DFT results

| Compound | Space group | Method | Cell volume per atom [Å^3/atom] |
|---|---|---|---|
| YScRh | Pnma, no. 62 | DFT (r2SCAN) | 22.1 |
| K3Na2AuP2 | P63/mmc | r2SCAN+rVV10 | 28.3 |
| Ti₈Mo₂Mn | C2/m, no. 12 | DFT (r2SCAN) | 16.5 |
| Bi₂Sn₃S₈ | C2/m, no. 12 | r2SCAN+rVV10 | 26.2 |
| NbO2F | Imma | DFT (r2SCAN) | 15.2 |
| Bi₂FeTiO₆ | P2₁/c, no. 14 | r2SCAN+U | 12.3 |
| Mg₁₆MnAl₁₂ | R3m, no. 160 | DFT (r2SCAN) | 19.5 |
| BaNi₅ | P6/mmm, no. 191 | DFT (r2SCAN) | 14.9 |